Simulation summary

hexagonal As2AuBa2Ni in P-6m2, No. 187 / r2SCAN+rVV10 / heat of formation: -0.9 eV/atom
tetragonal CaGaInS4 in P4/nbm, No. 125 / SevenNet-0 (machine-learned potential) / heat of formation: -1.0 eV/atom